When gaseous ZnEtCl (name: chloro(ethyl)zinc) is calculated with binary-encounter-Bethe (BEB) theory on G0W0 levels//ωB97X-D3(BJ) (remark: not checked against measurements), the electron-impact ionization rate coefficient (Maxwellian electrons, kT = 2 eV) is 2.5e-16 m³/s, the electron-impact ionization rate coefficient (Maxwellian electrons, kT = 3 eV) is 2.3e-15 m³/s, the electron-impact ionization rate coefficient (Maxwellian electrons, kT = 5 eV) is 1.6e-14 m³/s and the electron-impact ionization rate coefficient (Maxwellian electrons, kT = 10 eV) is 8.4e-14 m³/s. We ran binary-encounter-Bethe (BEB) theory on Hartree-Fock orbitals with an ωB97M-V threshold on gaseous CdF2 (name: cadmium difluoride) (remark: not checked against measurements) and found that its electron-impact ionization rate coefficient (Maxwellian electrons, kT = 2 eV) is 2.6e-17 m³/s, its electron-impact ionization rate coefficient (Maxwellian electrons, kT = 3 eV) is 3.6e-16 m³/s and its electron-impact ionization rate coefficient (Maxwellian electrons, kT = 5 eV) is 3.6e-15 m³/s. We ran binary-encounter-Bethe (BEB) theory on G0W0 levels//ωB97X-D3(BJ) on gaseous OsBr (name: osmium monobromide) (remark: not checked against measurements) and found that its electron-impact ionization rate coefficient (Maxwellian electrons, kT = 2 eV) is 9.8e-16 m³/s, its electron-impact ionization rate coefficient (Maxwellian electrons, kT = 3 eV) is 5.8e-15 m³/s, its electron-impact ionization rate coefficient (Maxwellian electrons, kT = 5 eV) is 2.8e-14 m³/s and its electron-impact ionization rate coefficient (Maxwellian electrons, kT = 10 eV) is 1.1e-13 m³/s. We ran binary-encounter-Bethe (BEB) theory on G0W0 levels//ωB97X-D3(BJ) on gaseous EtCHO (name: propanal) (remark: not checked against measurements) and found that its electron-impact ionization rate coefficient (Maxwellian electrons, kT = 2 eV) is 1.2e-16 m³/s, its electron-impact ionization rate coefficient (Maxwellian electrons, kT = 3 eV) is 1.2e-15 m³/s, its electron-impact ionization rate coefficient (Maxwellian electrons, kT = 5 eV) is 9.3e-15 m³/s and its electron-impact ionization rate coefficient (Maxwellian electrons, kT = 10 eV) is 5.6e-14 m³/s.